r²SCAN gives AgCu2Mo (space group P4/mmm, no. 123) a heat of formation of 0.21 eV atom⁻¹.